We ran r2SCAN meta-GGA on La5Sc [#189] and found that its net spin moment is 0.00 μB/atom.

When MgNi15Al4 [#123] is calculated with r2SCAN meta-GGA, the avg. Bader charge (Mg) is 1.59 e, the avg. Bader charge (Ni) is -0.65 e and the avg. Bader charge (Al) is 2.04 e.

When ZrRh5P [#123] is calculated with r2SCAN meta-GGA, the wavelength at the reflectance minimum is 560 nm and the reflectivity at the bottom of the spectral dip is 50 %.

We ran r2SCAN meta-GGA on Ta2Ru5B2P [#127] and found that its avg. Bader charge (Ta) is 1.42 e, its avg. Bader charge (Ru) is -0.38 e, its avg. Bader charge (B) is -0.32 e and its avg. Bader charge (P) is -0.28 e.

When C19H12O2S [#2] is calculated with r²SCAN+rVV10, the S-site V_zz is 16.0 ×10²¹ V/m², the sulfur electric field gradient (EFG) asymmetry parameter is 0.59, the size of the S NMR quadrupolar coupling C_Q is 26.9 MHz and the highest S NQR frequency is 14.2 MHz.

When Hf4NiCuP2 [#6] is calculated with r2SCAN meta-GGA, the small-sphere absorption in water over the 400–700 nm range is 14 μm²/μm³ and the small-sphere absorption in water over the 700–1350 nm range is 7.2 μm²/μm³.

When La3HfP5 [#193] is calculated with r2SCAN meta-GGA, the maximum ρλ over the transport axes is 57.9 ×10⁻¹⁶ Ω m².

We ran r²SCAN+rVV10 on Rb2(N3)Br [#127] and found that its minimum N–N interatomic distance is 1.18 Å, its nearest-neighbour bond length d(Rb–N) is 3.03 Å and its nearest-neighbour bond length d(Rb–Br) is 3.56 Å.

We ran r2SCAN meta-GGA on RhPt12Sb3 [#123] and found that its Rh 4d partial density of states at the Fermi level per eV per Rh atom is 2.28, its Pt 5d partial density of states at the Fermi level per eV per Pt atom is 0.58, its Sb 5s partial density of states at the Fermi level per eV per Sb atom is 0.046 and its Sb 5p partial density of states at the Fermi level per eV per Sb atom is 0.18.

We ran r²SCAN+rVV10 on K2As2P [Fmmm] and found that its avg. Bader charge (K) is 0.78 e, its avg. Bader charge (As) is -0.46 e and its avg. Bader charge (P) is -0.65 e.

When Pd2CuSn [#59] is calculated with r2SCAN meta-GGA, the Fermi-level density of states g(E_F) in the presence of SOC is 0.39 per eV per atom.

We ran r²SCAN+rVV10 shifted to the HSE06 gap on Cs2Li2SiS4 [#2] and found that its principal refractive index at 589 nm (9° from b) is 1.98, its refractive index at 589 nm in a direction 8° from the a axis is 2.01 and its refractive index at 589 nm nearly normal to the ab plane is 2.01.